Q: What does r2SCAN + spin-orbit coupling give for SrCd(OH)2Cl2 (P3m1)?
A: The valence spin splitting is 0.00 meV, the valence spin splitting coefficient α is 0.06 eV Å and the conduction spin splitting is 0.00 meV.

Q: What does r2SCAN + spin-orbit coupling give for LaYSb2O8 (I-4, no. 82)?
A: The valence spin splitting is 31 meV and the conduction spin splitting is 0.00 meV.